formula, symmetry, functional, remark, top optical phonon [cm-1]
Y₆GaTe₅, No. 12, PBEsol, without LO-TO splitting, 199